Calculated properties

Compound  Space group  Case  Method  Remark  Result
COH(ads) → CO(ads) + H(ads) on Al-terminated θ-phase CuAl$_{2}$(001)  -  -  rev-vdW-DF2  not checked against measurements  reaction energy (each species adsorbed separately) -0.20 eV
CH$_{3}$CCHC adsorbed on the Si-terminated HfSi(210) surface (b < c < a)  -  -  rev-vdW-DF2  -  net Bader charge on the adsorbate -2.32 e; work function change on adsorption (one adsorbate per 1.07 nm²) -0.36 eV; highest harmonic wavenumber of the adsorbate 3000 cm-1
half-monolayer (2×1) phase of O in triply coordinated sites on Mo(110)  -  surface Mo atom (bonded to O and 10 Mo, and to N of the adsorbate; 1.1 Å below the adsorbate-free surface's top heavy atom; one of 2 alike) beside intact adsorbed NH2, θ = 0.89 nm⁻²  r2SCAN+rVV10  -  bond length Mo-O 2.10 Å; shortest bond length Mo-Mo 2.59 Å; longest bond length Mo-Mo 3.23 Å; bond length Mo-N (to the adsorbate) 2.17 Å
SiO$_{2}$  P3$_{1}$21, no. 152  α-quartz type, relaxed shear deformation along [-12-1-3] on (01-11)  RPBE  the same calculation in r2SCAN missed its lab check; another distortion may set in much earlier; the indices depend on the axes' setting, which may be turned 180° about c from the usual one; the crystal gives way abruptly  ideal shear strength (first peak of the true stress) 12.0 GPa
amorphous Si3N4 with 4.3 NH2 and 4.3 NH per nm²  -  reaction C2H3O2* + H* → CH4 + CO2* at a full inhibitor layer of acetic acid (bound by AcOH + NH2* → C2H3O2* + NH3; 4.3 per nm²), 1.16 nm² cell  r2SCAN+rVV10  one patch of a glass that a learned potential made; the slab has a lower form  Bader charge of the reacting N atom at the transition state -2.16 e; Bader charge of the reacting H atom at the transition state 0.24 e
magnesium-doped Hf$_{0.5}$Zr$_{0.5}$O$_{2}$, antipolar orthorhombic phase (Pbca), 3.12% of cation sites doped, 1.56% of oxygen sites vacant as compensation  -  in-plane cell vectors of the polar phase's (111) plane scaled by 0% biaxial strain, own orientation of lowest energy, one special quasi-random Zr$_{16}$Hf$_{15}$MgO$_{63}$ cell  r2SCAN+rVV10  not checked against measurements  calculated band gap (counting any defect levels) 4.27 eV
AlH$_{2}$Br adsorbate on W(110)  -  -  detailed balance with unit sticking on rev-vdW-DF2  this method missed its lab check on binding energies; some starts fell apart, so it may be short-lived  log10 of the desorption rate constant in s⁻¹ (200 °C) -18.7; log10 of the desorption rate constant in s⁻¹ (300 °C) -12.6; log10 of the desorption rate constant in s⁻¹ (400 °C) -8.3
amorphous indium gallium zinc oxide with an atomic ratio of In:Ga:Zn = 3:1:2  -  O atom (neighbours Zn at 1.93 Å (which has 5 O), Zn at 1.97 Å (4 O), In at 2.13 Å (5 O), In at 2.17 Å (6 O); 2.39 Å from the defect) at interstitial H (charge 0; as H on metal; nearest metals Zn at 1.7 Å, In at 1.9 Å, In at 2.8 Å, Zn at 2.9 Å and Zn at 3.0 Å)  HSE06 on r2SCAN geometries  a learned potential made the glass; the structure isn't a minimum in HSE06; this form is never the stable one in HSE06  isotropic ¹⁷O hyperfine coupling -24.7 MHz; principal ¹⁷O hyperfine value (smallest in size) -0.3 MHz; principal ¹⁷O hyperfine value (middle in size) -0.6 MHz; principal ¹⁷O hyperfine value (largest in size) -73.4 MHz
bixbyite In$_{2}$O$_{3}$  Ia-3, no. 206  substitutional vanadium impurity at the In site, In site, CN = 6 (O), d$_{avg}$ = 2.19 Å, M = 0 μB (q = +2), 1 μB (q = +1)  HSE06  -  transition level above valence band (+2/+1) 1.55 eV; transition level below conduction band (+2/+1) 1.06 eV
Al  Fm-3m  Re on Al's site  PBEsol  this method missed its lab check  relaxation volume -8.8 Å³; slope of the formation energy with tensile biaxial strain in the (111) plane 50 meV/%; slope of the formation energy with tensile strain under uniaxial stress along [100] 13 meV/%
MoO$_{2}$(NH$_{2}$)Cl* → MoO$_{2}$(NH)Cl* + H* on the Mo/N-terminated β-Mo$_{2}$N(001) surface  -  -  optB88-vdW//rev-vdW-DF2  the same calculation in rev-vdW-DF2 missed its lab check  activation barrier from the adsorbed reactant 1.58 eV
substitutional Ag at the Al site 2.2 Å below the Al/Rh-terminated RhAl(110) surface  -  -  rev-vdW-DF2  this method missed its lab check on pure metals  substitution energy (Ag taken from solid Ag, Al returned to solid Al) 2.99 eV; segregation energy (from the like site 4.3 Å deep, negative if this site is favored) 0.23 eV
nitrogen incorporated in place of oxygen in an amorphous In-Zn-O network (In-to-Zn ratio of 2 to 1)  -  O site with d(O–Zn) = 1.90 Å and d(O–In) = 2.05, 2.08 Å in the defect-free cell, ε$_{F}$ at CBM, μ = ½E(N$_{2}$) and ½E(O$_{2}$)  HISS  a learned potential made the glass; not checked against measurements, and a related check on crystals missed; one site in one model; includes a lasting rearrangement of the glass  formation energy (charge -1) 3.65 eV
amorphous indium-gallium oxide (3:1 In:Ga)  -  O atom (bonded to 3 In at 2.11 to 2.17 Å), quenched structure 4, no defects  LAK on r2SCAN geometries  such values missed their lab check; a learned potential made the glass  quadrupole coupling C_Q of ¹⁷O 3.52 MHz
OH⁻-induced splitting of Ge(SiH$_{3}$)(OH)$_{2}$-SiH$_{3}$ (SiGe model cluster) at its Ge–Si bond under aqueous conditions  -  1 M etchant, 3 more waters treated explicitly, associative channel  ωB97M-V/SMD//B3LYP-D4  this method missed its lab check  Gibbs energy of the product complex relative to the separated reactants (25 °C) -23.8 kJ/mol
aqueous Ge-O scission with H$_{2}$O$_{2}$ as the etching species (no O-O cleavage, Ge(OH)F$_{2}$-OGe(OH)$_{3}$ cluster for GeO$_{2}$)  -  1 M etchant, 3 more waters treated explicitly, associative channel  ωB97M-V/SMD//B3LYP-D4  this method missed its lab check; the change with temperature is unreliable  Gibbs energy barrier at 80 °C (largest rise from the reactants or any minimum reached first) 40.9 kJ/mol; log10 of the Eyring rate per bond in s⁻¹ (80 °C, 1 mol/L of etchant) 6.8
Si vacancy on Si-terminated fluorite CoSi2(111)  -  bulk-truncated surface, most stable termination  r2SCAN  not checked against measurements; this ideal face wouldn't be stable in equilibrium  magnitude of the saddle's imaginary frequency 3.7 THz
tetragonal perovskite PbTiO$_{3}$  -  substitutional Mg impurity at the Ti site  DD-RSH-CAM  -  distance from the Mg atom to its nearest neighbour, O (charge 0) 2.01 Å; displacement of the Mg atom from the lattice site (charge 0) 0.13 Å; distance from the Mg atom to its nearest neighbour, O (charge -1) 2.02 Å; displacement of the Mg atom from the lattice site (charge -1) 0.07 Å; distance from the Mg atom to its nearest neighbour, O (charge -2) 1.96 Å; displacement of the Mg atom from the lattice site (charge -2) 0.12 Å
Si$_{0.5}$Ge$_{0.5}$(100)-(2×1) with one H per dimer atom, after Cl substitution of 6.5 H per nm²  -  removal of one surface atom as GeCl4(g), cell area 1.23 nm²  RPBE//r2SCAN+rVV10  not checked against measurements; an upper bound; one random arrangement of the alloy  removal energy (at the easiest site found, with any ligands taken from the surface) 5.11 eV
uncovered (111) face of iridium  -  Si atom (in ClSi; bonded to Cl, and to 3 Ir of the surface) of reacted SiH3Cl (split into ClSi (on Ir) and 3 × H (on Ir)), θ = 0.98 nm⁻²  RPBE ΔSCF on r2SCAN+rVV10 geometries  not checked against measurements; other products may be lower  core-level Si 2p3/2 binding-energy shift (relative to Si bonded to 3 H and Cl in gaseous SiH3Cl, after adding the adsorbate-free surface's work function) -2.27 eV
vacancy-compensated Sc-doped Pca2₁ Hf$_{0.5}$Zr$_{0.5}$O$_{2}$, Sc on 6.25% of cation sites and vacancies on 1.56% of O sites  -  (001)-oriented film at -3% epitaxial strain, biaxial, one Hf$_{15}$Zr$_{15}$Sc$_{2}$O$_{63}$ special quasirandom structure, uniform switching through the Pbcm phase, oxygen ions passing through the cation planes  LDA  the same calculation in r2SCAN+rVV10 missed its lab check; real films switch at far lower fields  intrinsic coercive field from the path's steepest slope (forward) 20.1 MV/cm; intrinsic coercive field from the path's steepest slope (backward) 19.8 MV/cm
asymmetric 44.4° grain boundary (1 -11 5)/(-1 -1 1) (Σ21) in CsCl-type NiAl  -  -  r2SCAN  not checked against measurements  grain boundary energy 1.31 J/m²
gaseous NiF  -  name: nickel monofluoride  PBE0-D3(BJ)//ωB97X-D3(BJ)  not checked against measurements; a ground state's spin is unsure; not a one-electron transition, so may not be a spectrum's first strong band  anion vertical detachment energy 1.60 eV
bare Ru(0001)  -  reaction C6H9* + H2 → hexyne + H* at a full inhibitor layer of 3-hexyne (bound by hexyne → C6H9* + ½ H2; 3.2 per nm²), 1.57 nm² cell, gas at 10 Pa  transition-state theory on r2SCAN+rVV10  this method missed its lab check on layers' densities and losses; a barrierless path may exist; a higher saddle may lie on the way; the loss may only thin the layer  log10 of the net rate per site in s⁻¹, ignoring competing reactions (150 °C) -13.5; log10 of the net rate per site in s⁻¹, ignoring competing reactions (250 °C) -8.4; log10 of the net rate per site in s⁻¹, ignoring competing reactions (350 °C) -5.6; log10 of the net rate per site in s⁻¹, ignoring competing reactions (450 °C) -3.6